Simulation summary

* Ca2Ge7O16 [P-4b2, tetragonal]: hybrid DFT (HSE06) calculated band gap 5.1 eV; vs lab value: optical gap = 5.5 eV (powder, diffuse reflectance)